Computed values

At the transition-state theory on r2SCAN+rVV10 level, the reaction [C4H3S]* + HfCp(NMe2)3 → NMe2* + [C4H3S]Hf(C5H5)(NMe2)2* (HfCp(NMe2)3 = (cyclopentadienyl)tris(dimethylamido)hafnium) at a full inhibitor layer of thiophene (bound by thiophene → C4H3S* + ½ H2; 4.7 per nm²) on bare Cu(111) surface (1.48 nm² supercell, gas pressure 10 Pa) (remark: not checked against measurements; a structure isn't fully relaxed; from a constrained structure, not a true saddle; with estimated vibrations) shows a log10 of the prefactor of the reaction from the adsorbed state in s⁻¹ (250 °C) of 12.7 and a log10 of the rate constant of the reaction from the adsorbed state in s⁻¹ (250 °C) of -25.5.

According to RPBE//r2SCAN+rVV10, the reaction MeSO3H → CH3O3S* + H* (by C-H scission; MeSO3H = methanesulfonic acid) on bare Ru(0001) surface (1.01 nm² surface unit cell) (remark: r2SCAN+rVV10 missed its lab check on barriers; a lower, reacted state exists) has an activation barrier (from the adsorbed state) of 0.87 eV.

At the transition-state theory on rev-vdW-DF2//r2SCAN+rVV10 level, the reaction C4H9S* → C4H8 + S* + H* at a full inhibitor layer of butanethiol (bound by BuSH + OH* → C4H9S* + H2O; 3.8 per nm²) on OH-covered m-HfO2(-111) (terminal hydroxyls: 2.3 nm⁻², bridging hydroxyls: 2.3 nm⁻²) (1.31 nm² surface unit cell) (remark: r2SCAN+rVV10 missed its lab check on layers' densities and losses; with estimated vibrations) shows a log10 of the rate constant of the forward reaction in s⁻¹ (250 °C) of -10.9.

According to transition-state theory on optB88-vdW//r2SCAN+rVV10, the reaction [C4H9S]* + MoCp2H2 → H* + [C4H9S]MoH(C5H5)2 (MoCp2H2 = bis(cyclopentadienyl)dihydridomolybdenum) at a full inhibitor layer of butanethiol (bound by BuSH → C4H9S* + ½ H2; 6.1 per nm²), less one molecule per cell, on bare W(110) surface (1.48 nm² supercell, gas pressure 10 Pa) (remark: not checked against measurements; from a constrained structure, not a true saddle; other bonds change too; the reference layer relaxed to a lower form; the top may be a constrained point on the way into the layer; with estimated vibrations) has a log10 of the net rate per site in s⁻¹, ignoring competing reactions (150 °C) of -32.8, a log10 of the net rate per site in s⁻¹, ignoring competing reactions (250 °C) of -26.7 and a log10 of the net rate per site in s⁻¹, ignoring competing reactions (350 °C) of -22.5.

According to transition-state theory on HSE06-D3(BJ)//r2SCAN+rVV10, the reaction Si-H* + MoO2(acac)2 → Si-(MoO2(acac)2·H)* (MoO2(acac)2 = bis(acetylacetonato)dioxomolybdenum) on H-capped silicon (100)-(2×1) surface, one H on each atom of the dimers (2.36 nm² supercell, gas pressure 10 Pa) (remark: r2SCAN+rVV10 missed its lab check on sticking probabilities; a spin crossing wasn't calculated; the path was followed in a higher electronic state) has a log10 of the net rate per site in s⁻¹, ignoring competing reactions (150 °C) of -3.9, a log10 of the net rate per site in s⁻¹, ignoring competing reactions (250 °C) of -3.5, a log10 of the net rate per site in s⁻¹, ignoring competing reactions (350 °C) of -3.3 and a log10 of the net rate per site in s⁻¹, ignoring competing reactions (450 °C) of -3.1.

According to optB88-vdW//r2SCAN+rVV10, the reaction Ru(tmm)(CO)3 → Ru(tmm)(CO)2* + CO (Ru(tmm)(CO)3 = tricarbonyl(trimethylenemethane)ruthenium) at a full inhibitor layer of pinacolborane (bound by HBpin + H* → BC6H12O2* + H2; 1.7 per nm²), less one molecule per cell, on amorphous Si3N4 surface with 4.3 NH2 nm⁻² and 4.3 NH nm⁻² (1.16 nm² surface unit cell) (remark: not checked against measurements; an unconfirmed saddle; its edge-sharing tetrahedra may be unusually reactive; one patch of a glass that a learned potential made; the slab has a lower form) has a transition-state energy (relative to the separated reactants) of 0.60 eV, an activation barrier (from the adsorbed state) of 1.57 eV and a shift of the transition-state energy by the inhibitor (inhibited less uninhibited surface, each at its best site) of -0.11 eV.

At the transition-state theory on r2SCAN+rVV10 level, tetrakis(dimethylamido)molybdenum adsorbed on a-WO3 surface (4.1 OH nm⁻²) representing the native oxide of tungsten (1.46 nm² supercell, gas pressure 10 Pa) (remark: not checked against measurements; one patch of a glass that a learned potential made) shows a log10 of the equilibrium fractional coverage by the intact molecule, ignoring reactions (250 °C) of -0.1.

At the r2SCAN+rVV10 level, the reaction [C6H5N]H* + MoO2(acac)2 → [C6H5N]MoO2(acac)* + Hacac (MoO2(acac)2 = bis(acetylacetonato)dioxomolybdenum) at a full inhibitor layer of aniline (bound by aniline → C6H6N* + ½ H2; 4.5 per nm²), less one molecule per cell, on bare TiN(100) (1.78 nm² cell) (remark: its electronic state is in doubt) shows a Bader charge of the reacting N atom at the transition state of -1.31 e, a Bader charge of the reacting H atom at the transition state of 0.60 e, a Bader charge of the reacting Mo atom at the transition state of 2.52 e and a Bader charge of the reacting O atom at the transition state of -1.20 e.

At the r2SCAN+rVV10 level, the reaction [C5H5N]* + Ru(tmm)(CO)3 → [C5H5N]Ru(tmm)(CO)2* + CO (Ru(tmm)(CO)3 = tricarbonyl(trimethylenemethane)ruthenium) at a full inhibitor layer of pyridine (bound by pyridine → C5H4N* + H*; 2.0 per nm²), less one molecule per cell, on amorphous MoO3 with 4.1 OH/nm² (model of the native oxide on Mo) (1.46 nm² surface unit cell) (remark: not checked against measurements; a structure isn't fully relaxed; one patch of a glass that a learned potential made) shows a reaction energy (from the separated reactants to the separated products) of 1.54 eV.

According to optB88-vdW//r2SCAN+rVV10, the reaction [C4H12O3Si]* + Mo(CO)6 → [C4H12O3Si]Mo(CO)5* + CO at a full inhibitor layer of butyltrihydroxysilane (bound by Si(nBu)(OH)3 → SiC4H11O3* + ½ H2; 5.2 per nm²), less one molecule per cell, on bare Mo(110) (1.54 nm² cell) (remark: not checked against measurements; from a constrained structure, not a true saddle; the reference layer relaxed to a lower form) has a transition-state energy (relative to the separated reactants) of 4.30 eV and an activation barrier (from the adsorbed state) of 4.95 eV.

At the RPBE//r2SCAN+rVV10 level, the reaction Hf(NMe2)4 → C8H23HfN4* + H* (by C-H scission; Hf(NMe2)4 = tetrakis(dimethylamido)hafnium) on bare Rh(111) surface (0.99 nm² surface unit cell) (remark: not checked against measurements; its electronic state is in doubt; r2SCAN+rVV10's magnetism here may be an artefact) shows a reaction energy (from the separated reactants to the adsorbed products) of 0.14 eV.

At the rev-vdW-DF2//r2SCAN+rVV10 level, the reaction O-H* + Ru(cymene)(chd) → O-Ru(chd)(cymene·H)* (Ru(cymene)(chd) = (1,3-cyclohexadiene)(p-cymene)ruthenium) on a-Ta2O5 with a surface OH coverage of 4.7 per nm² (1.27 nm² surface unit cell) (remark: r2SCAN+rVV10 missed its lab check on barriers; a lower path may exist; one patch of a glass that a learned potential made; the slab has a lower form) shows an activation barrier (from the adsorbed state) of 1.48 eV and a transition-state energy (relative to the separated reactants) of 0.28 eV.

According to transition-state theory on optB88-vdW//r2SCAN+rVV10, the reaction MoF6 → MoF6* (in which the surface's Si-Ge bond parts) on Si0.5Ge0.5(100) with Si–Ge dimers each carrying OH on the Si and H on the Ge, the OH alternating sides along the row (1.22 nm² supercell, gas pressure 10 Pa) (remark: r2SCAN+rVV10 missed its lab check on sticking probabilities; a spin crossing wasn't calculated; an electron probably moves on adsorption; its electronic state is in doubt; one random arrangement of the alloy; other bonds change too; the path was followed in a higher electronic state; with estimated vibrations) has a log10 of the net rate per site in s⁻¹, ignoring competing reactions (150 °C) of 3.4, a log10 of the net rate per site in s⁻¹, ignoring competing reactions (250 °C) of 3.5, a log10 of the net rate per site in s⁻¹, ignoring competing reactions (350 °C) of 1.9 and a log10 of the net rate per site in s⁻¹, ignoring competing reactions (450 °C) of 0.0.

At the r2SCAN+rVV10 level, (cyclopentadienyl)tris(dimethylamido)hafnium adsorbed on OH-terminated 4H-SiC(0001) (one OH per surface Si atom) (0.98 nm² surface unit cell) (remark: on the hexagonally stacked one of this polytype's two terraces) shows a shortest distance from the molecule's H to the surface's O of 2.37 Å and a net Bader charge of the adsorbed molecule of 0.03 e.

At the transition-state theory on ωB97M-V//r2SCAN+rVV10 level, the reaction C7H5O2* + H* → PhCOOH at a full inhibitor layer of benzoic acid (bound by PhCOOH + OH* → C7H5O2* + H2O; 4.5 per nm²) on amorphous Al2O3 with 7.2 OH per nm² (1.11 nm² cell) (remark: r2SCAN+rVV10 missed its lab check on layers' densities and losses; one patch of a glass that a learned potential made; the saddle may be that of another motion; the slab has a lower form) shows a log10 of the net rate per site in s⁻¹, ignoring competing reactions (150 °C) of -0.6, a log10 of the net rate per site in s⁻¹, ignoring competing reactions (250 °C) of 2.1, a log10 of the net rate per site in s⁻¹, ignoring competing reactions (350 °C) of 4.0 and a log10 of the net rate per site in s⁻¹, ignoring competing reactions (450 °C) of 5.3.

At the optB88-vdW//r2SCAN+rVV10 level, the reaction OMe* + MoOCl4 → MoOCl4(OMe)* (bound by one of its O in the place of that OMe) on OCH3-terminated α-cristobalite SiO2(101) (4.9 OCH3/nm²) (1.63 nm² surface unit cell) (remark: not checked against measurements) shows a reaction energy (from the separated reactants to the adsorbed products) of -0.60 eV.